Computed values

According to r²SCAN+rVV10, Hf0.5Zr0.5O2 in space group Pca2₁ (No. 29) (coherently strained (001) film, 0% biaxial, disorder represented by one Hf16Zr16O64 quasirandom cell, single ferroelectric domain, 1-axis long, 3-axis parallel to the fluorite-referenced polarization) has a clamped-ion e33 of 0.64 C/m², a relaxed-ion minus clamped-ion piezoelectric constant e33 of -2.16 C/m² and a clamped-ion elastic modulus C33 of 439 GPa.

According to r²SCAN+rVV10, Sc-doped polar orthorhombic ZrO2 (Pca2₁) with Sc on 6.25% of cation sites and charge-compensating vacancies on 1.56% of O sites (coherently strained (111) film, -1% biaxial, disorder represented by one Zr30Sc2O63 quasirandom cell, single ferroelectric domain, 1-axis long, 3-axis parallel to the fluorite-referenced polarization) has a clamped-ion e33 of 0.63 C/m², a relaxed-ion minus clamped-ion piezoelectric constant e33 of -2.19 C/m² and a clamped-ion elastic modulus C33 of 429 GPa.

At the r²SCAN+rVV10 level, Pca2₁ ZrO2 with 6.25% Sc on cation sites and 3.12% F on anion sites (fully relaxed (zero stress), one Zr30Sc2O62F2 SQS realization, single ferroelectric domain, Voigt axes 1 ∥ long lattice vector and 3 ∥ P counted from fluorite) shows a clamped-ion e33 of 0.62 C/m², a relaxed-ion minus clamped-ion piezoelectric constant e33 of -2.13 C/m² and a clamped-ion elastic modulus C33 of 416 GPa.

At the r²SCAN+rVV10 level, wurtzite AlN with In on 8.33% of the cation sites (stress-free, one quasi-random Al44In4N48 cell, single domain) shows a clamped-ion e33 of -0.48 C/m², a relaxed-ion minus clamped-ion piezoelectric constant e33 of 1.92 C/m² and a clamped-ion elastic modulus C33 of 461 GPa.

At the r²SCAN+rVV10 level, wurtzite-type GaN with yttrium substituted on 16.7% of the cation sites ((0001) film, +3% epitaxial strain, one Ga40Y8N48 SQS supercell, single-domain state) shows a clamped-ion e33 of -0.71 C/m², a relaxed-ion minus clamped-ion piezoelectric constant e33 of 2.56 C/m² and a clamped-ion elastic modulus C33 of 358 GPa.

At the r²SCAN+rVV10 level, wurtzite AlN co-doped with Zn (25% of cation sites) and Hf (25% of cation sites) (σ = 0, monodomain, single SQS configuration, Al24Zn12Hf12N48) shows a clamped-ion e33 of -0.62 C/m², a relaxed-ion minus clamped-ion piezoelectric constant e33 of 3.55 C/m² and a clamped-ion elastic modulus C33 of 391 GPa.

According to r²SCAN+rVV10, wurtzite-type Al0.75Sc0.25N with yttrium substituted on 8.33% of the cation sites ((0001) film, +2% epitaxial strain, one Al32Sc12Y4N48 SQS supercell, single-domain state) has a clamped-ion e33 of -0.36 C/m², a relaxed-ion minus clamped-ion piezoelectric constant e33 of 3.27 C/m² and a clamped-ion elastic modulus C33 of 342 GPa.

At the r²SCAN+rVV10 level, Sr-doped polar orthorhombic Hf0.75Zr0.25O2 (Pca2₁) with Sr on 3.12% of cation sites and charge-compensating vacancies on 1.56% of O sites (fully relaxed (zero stress), one Hf23Zr8SrO63 SQS realization, single ferroelectric domain, Voigt axes 1 ∥ long lattice vector and 3 ∥ P counted from fluorite) shows a clamped-ion e33 of 0.58 C/m², a relaxed-ion minus clamped-ion piezoelectric constant e33 of -2.05 C/m² and a clamped-ion elastic modulus C33 of 433 GPa.

According to r²SCAN+rVV10, Y,Gd-codoped polar orthorhombic (Pca2_1) HfO2 with Y on 6.25% and Gd on 6.25% of the cation sites and compensating vacancies on 3.12% of the O sites (fully relaxed (zero stress), one Hf28Y2Gd2O62 SQS realization, single ferroelectric domain, Voigt axes 1 ∥ long lattice vector and 3 ∥ P counted from fluorite) has a clamped-ion e33 of 0.50 C/m², a relaxed-ion minus clamped-ion piezoelectric constant e33 of -1.34 C/m² and a clamped-ion elastic modulus C33 of 431 GPa.

According to r²SCAN+rVV10, wurtzite-type Al0.75Sc0.25N with lanthanum substituted on 16.7% of the cation sites ((0001) film, -2% epitaxial strain, one Al28Sc12La8N48 SQS supercell, single-domain state) has a clamped-ion e33 of -0.75 C/m², a relaxed-ion minus clamped-ion piezoelectric constant e33 of 2.18 C/m² and a clamped-ion elastic modulus C33 of 353 GPa.

According to r²SCAN+rVV10, wurtzite-type AlN with scandium substituted on 29.2% of the cation sites (σ = 0, monodomain, single SQS configuration, Al34Sc14N48) has a clamped-ion e33 of -0.51 C/m², a relaxed-ion minus clamped-ion piezoelectric constant e33 of 2.83 C/m² and a clamped-ion elastic modulus C33 of 377 GPa.

At the r²SCAN+rVV10 level, wurtzite AlN co-doped with Sr (8.33% of cation sites) and Ti (8.33% of cation sites) (σ = 0, monodomain, single SQS configuration, Al40Sr4Ti4N48) shows a clamped-ion e33 of -0.52 C/m², a relaxed-ion minus clamped-ion piezoelectric constant e33 of 2.00 C/m² and a clamped-ion elastic modulus C33 of 419 GPa.

According to r²SCAN+rVV10, La-doped polar orthorhombic Hf0.5Zr0.5O2 (Pca2₁) with La on 6.25% of cation sites and charge-compensating vacancies on 1.56% of O sites (coherently strained (111) film, +2% biaxial, disorder represented by one Hf15Zr15La2O63 quasirandom cell, single ferroelectric domain, 1-axis long, 3-axis parallel to the fluorite-referenced polarization) has a clamped-ion e33 of 0.57 C/m², a relaxed-ion minus clamped-ion piezoelectric constant e33 of -2.02 C/m² and a clamped-ion elastic modulus C33 of 404 GPa.

At the r²SCAN+rVV10 level, wurtzite-type GaN with erbium substituted on 8.33% of the cation sites (σ = 0, monodomain, single SQS configuration, Ga44Er4N48) shows a clamped-ion e33 of -0.87 C/m², a relaxed-ion minus clamped-ion piezoelectric constant e33 of 1.95 C/m² and a clamped-ion elastic modulus C33 of 427 GPa.

According to r²SCAN+rVV10, wurtzite-type Al0.75Sc0.25N with gallium substituted on 8.33% of the cation sites ((0001) film, -1% epitaxial strain, one Al32Sc12Ga4N48 SQS supercell, single-domain state) has a clamped-ion e33 of -0.61 C/m², a relaxed-ion minus clamped-ion piezoelectric constant e33 of 2.44 C/m² and a clamped-ion elastic modulus C33 of 406 GPa.

According to r²SCAN+rVV10, wurtzite Al0.83Sc0.17N with In on 12.5% of the cation sites (stress-free, one quasi-random Al34Sc8In6N48 cell, single domain) has a clamped-ion e33 of -0.56 C/m², a relaxed-ion minus clamped-ion piezoelectric constant e33 of 2.35 C/m² and a clamped-ion elastic modulus C33 of 399 GPa.

At the r²SCAN+rVV10 level, wurtzite-type Zn0.67Mg0.33O with beryllium substituted on 8.33% of the cation sites (σ = 0, monodomain, single SQS configuration, Zn28Mg16Be4O48) shows a clamped-ion e33 of -0.47 C/m², a relaxed-ion minus clamped-ion piezoelectric constant e33 of 1.94 C/m² and a clamped-ion elastic modulus C33 of 305 GPa.

According to r²SCAN+rVV10, polar orthorhombic (Pca21) ZrO2 with N on 6.25% of the anion sites and compensating vacancies on 3.12% of the O sites (stress-free, Zr32O58N4 cell, single domain, axis 1 the long one and 3 along the polarization as counted from fluorite) (remark: the polar phase is strongly distorted; a more distorted form of the stress-free polar phase is lower) has a clamped-ion e33 of 0.55 C/m², a relaxed-ion minus clamped-ion piezoelectric constant e33 of -0.95 C/m² and a clamped-ion elastic modulus C33 of 444 GPa.

At the r²SCAN+rVV10 level, wurtzite-type Ga0.75Sc0.25N with yttrium substituted on 8.33% of the cation sites (σ = 0, monodomain, single SQS configuration, Ga32Sc12Y4N48) shows a clamped-ion e33 of -0.83 C/m², a relaxed-ion minus clamped-ion piezoelectric constant e33 of 2.77 C/m² and a clamped-ion elastic modulus C33 of 354 GPa.

At the r²SCAN+rVV10 level, wurtzite AlN with Si on 6.25% of the cation sites and compensating vacancies on 2.08% of the cation sites ((0001) film at -1% biaxial strain, one quasi-random Al44Si3N48 cell, single domain) shows a clamped-ion e33 of -0.48 C/m², a relaxed-ion minus clamped-ion piezoelectric constant e33 of 1.82 C/m² and a clamped-ion elastic modulus C33 of 502 GPa.

At the r²SCAN+rVV10 level, wurtzite AlN co-doped with Ca (16.7% of cation sites) and Ti (16.7% of cation sites) ((0001) film, 0% epitaxial strain, one Al32Ca8Ti8N48 SQS supercell, single-domain state) shows a clamped-ion e33 of -0.59 C/m², a relaxed-ion minus clamped-ion piezoelectric constant e33 of 2.08 C/m² and a clamped-ion elastic modulus C33 of 376 GPa.

According to r²SCAN+rVV10, wurtzite-type GaN with lutetium substituted on 8.33% of the cation sites ((0001) film, -1% epitaxial strain, one Ga44Lu4N48 SQS supercell, single-domain state) has a clamped-ion e33 of -0.90 C/m², a relaxed-ion minus clamped-ion piezoelectric constant e33 of 1.76 C/m² and a clamped-ion elastic modulus C33 of 446 GPa.

At the r²SCAN+rVV10 level, HfO2, polar orthorhombic Pca21 structure, O sublattice 1.56% vacant with no charge compensation (+2% biaxially strained single-domain (111) film, Hf32O63 cell, axes 1 and 3 along the long axis and the fluorite-referenced polarization, respectively) shows a clamped-ion e33 of 0.61 C/m², a relaxed-ion minus clamped-ion piezoelectric constant e33 of -2.12 C/m² and a clamped-ion elastic modulus C33 of 430 GPa.

According to r²SCAN+rVV10, Gd-doped polar orthorhombic ZrO2 (Pca2₁) with Gd on 6.25% of cation sites and charge-compensating vacancies on 1.56% of O sites (coherently strained (001) film, -3% biaxial, disorder represented by one Zr30Gd2O63 quasirandom cell, single ferroelectric domain, 1-axis long, 3-axis parallel to the fluorite-referenced polarization) (remark: functionals disagree widely) has a clamped-ion e33 of 0.66 C/m² and a relaxed-ion minus clamped-ion piezoelectric constant e33 of -0.38 C/m².

At the r²SCAN+rVV10 level, Hf0.75Zr0.25O2, polar orthorhombic Pca21 structure, O sublattice 1.56% vacant with no charge compensation (fully relaxed (zero stress), one Hf24Zr8O63 SQS realization, single ferroelectric domain, Voigt axes 1 ∥ long lattice vector and 3 ∥ P counted from fluorite) shows a clamped-ion e33 of 0.64 C/m², a relaxed-ion minus clamped-ion piezoelectric constant e33 of -2.26 C/m² and a clamped-ion elastic modulus C33 of 438 GPa.

According to r²SCAN+rVV10, wurtzite AlN co-doped with B (8.33% of cation sites) and Gd (8.33% of cation sites) (σ = 0, monodomain, single SQS configuration, Al40B4Gd4N48) has a clamped-ion e33 of -0.48 C/m², a relaxed-ion minus clamped-ion piezoelectric constant e33 of 2.18 C/m² and a clamped-ion elastic modulus C33 of 453 GPa.

According to r²SCAN+rVV10, La,Al-codoped polar orthorhombic (Pca2_1) HfO2 with La on 3.12% and Al on 3.12% of the cation sites and compensating vacancies on 1.56% of the O sites (fully relaxed (zero stress), one Hf30LaAlO63 SQS realization, single ferroelectric domain, Voigt axes 1 ∥ long lattice vector and 3 ∥ P counted from fluorite) has a clamped-ion e33 of 0.53 C/m², a relaxed-ion minus clamped-ion piezoelectric constant e33 of -2.12 C/m² and a clamped-ion elastic modulus C33 of 436 GPa.

According to r²SCAN+rVV10, wurtzite-type AlN with scandium substituted on 25% of the cation sites (σ = 0, monodomain, single SQS configuration, Al36Sc12N48) has a clamped-ion e33 of -0.50 C/m², a relaxed-ion minus clamped-ion piezoelectric constant e33 of 2.75 C/m² and a clamped-ion elastic modulus C33 of 389 GPa.

At the r²SCAN+rVV10 level, wurtzite Al0.67Sc0.33N with Si on 8.33% of the cation sites and C on 8.33% of the anion sites (σ = 0, monodomain, single SQS configuration, Al28Sc16Si4C4N44) shows a clamped-ion e33 of -0.49 C/m², a relaxed-ion minus clamped-ion piezoelectric constant e33 of 3.27 C/m² and a clamped-ion elastic modulus C33 of 374 GPa.

According to r²SCAN+rVV10, ZrO2, polar orthorhombic Pca21 structure, O sublattice 1.56% vacant with no charge compensation (+2% biaxially strained single-domain (001) film, Zr32O63 cell, axes 1 and 3 along the long axis and the fluorite-referenced polarization, respectively) has a clamped-ion e33 of 0.62 C/m², a relaxed-ion minus clamped-ion piezoelectric constant e33 of -3.08 C/m² and a clamped-ion elastic modulus C33 of 397 GPa.

At the r²SCAN+rVV10 level, wurtzite AlN co-doped with B (8.33% of cation sites) and Lu (8.33% of cation sites) (σ = 0, monodomain, single SQS configuration, Al40B4Lu4N48) shows a clamped-ion e33 of -0.47 C/m², a relaxed-ion minus clamped-ion piezoelectric constant e33 of 2.07 C/m² and a clamped-ion elastic modulus C33 of 460 GPa.

According to r²SCAN+rVV10, wurtzite-type ZnO with magnesium substituted on 33.3% of the cation sites ((0001) film, -1% epitaxial strain, one Zn32Mg16O48 SQS supercell, single-domain state) has a clamped-ion e33 of -0.52 C/m², a relaxed-ion minus clamped-ion piezoelectric constant e33 of 1.81 C/m² and a clamped-ion elastic modulus C33 of 310 GPa.